Simulation summary

formula & symmetry & case & theory & net magnetization [μ_B/atom] & expt. \\
\hline
Cd4FeOSe4 & I-4 & (100) surface, 4.5 Å film & hybrid DFT (HSE06) & 0.40 & - \\
Ni3Rh2 & - & slab model of the (001) surface, about 13 Å thick ({110} on the underlying cubic axes) & vdW-DF-cx & 0.46 & - \\
copper metavanadate(110) slab & P-1 & 9.6 Å film & HISS & 0.11 & - \\
Ce2Pd2In & P4/mbm & (100) surface, 7.7 Å film & DFT (PBEsol) & 0.35 & - \\
CoPd & P-6m2 & - & TPSS & 1.10 & CoPd (Fm-3m): saturation moment per atom 1.16 μB (extrapolated to 0 K and infinite field, magnetic induction) \\
Co10MnNi & Pmm2 & - & hybrid DFT (HSE06) & 2.04 & - \\
Co5Ga6Ni(010) slab & Cmmm & 12.0 Å film & DFT (PBEsol) & 0.00 & - \\
EuHg(110) slab & Pm-3m & 13.4 Å film & HISS & 3.64 & - \\